compound, case, functional, remark, lower-limit uptake-rate ratio of bare silicon to Si3N4 at 600 °C (log10 scale), log₁₀ of the bare Si to Si3N4 uptake-rate ratio at 600 °C (upper limit)
"bare Si(100), with buckled dimers (p(2×2)) versus amorphous Si3N4 with 4.3 NH2 and 4.3 NH per nm²", "initial uptake of SiH4 with no inhibitor, precursor pressure at the surface 10 Pa", transition-state theory on rev-vdW-DF2//r²SCAN+rVV10 (no better than guessing on published processes), "this method missed its lab check on sticking probabilities; first steps on ideal surfaces, not a film's selectivity; one patch of a glass that a learned potential made; the limits are for a further step that takes 1 s or no time; the slab has a lower form; this approach missed its lab check on selectivity; uptake on Si3N4 may be too low", 6.4, 7.9